Computed values

Crystal, Symmetry, Theory, Calculated VBM–CBM gap [eV]
Pa2C2S, P-3m1, r²SCAN, 0.20